formula & symmetry & method & result & expt. \\
\hline
LuCo5 & F-43m & r²SCAN & V/N 13.1 Å³ per atom & - \\
Na2PdS2 & Cmc21 & r²SCANh & V/N 19.9 Å³ per atom & - \\
trigonal HfO$_{2}$ & P-3m1 & PBE & crystallographic density D$_{x}$ 6.67 g/cc; E$_{hull}$ (compound itself excluded from the hull) 231 meV/atom; cohesive energy E$_{c}$ 7.45 eV/atom & HfO2 (monoclinic, P21/c): cohesive energy = 7.81 eV per atom (atomization enthalpy at 298 K, thermochemical cycle); HfO2 (phase not stated): density = 10.2 g/cm³ \\
orthorhombic MnOF & Pmmn & r²SCAN+rVV10 & total magnetic moment per atom 0.00 Bohr magnetons per atom & - \\